elementary step AlFI* + * → AlI* + F* on NiAl(100) with Al termination by rev-vdW-DF2 → Al-F distance in the transition state (breaking bond) 3.53 Å, magnitude of the transition state's imaginary frequency (rigid slab) 81 cm-1, zero-point correction to the forward barrier -0.02 eV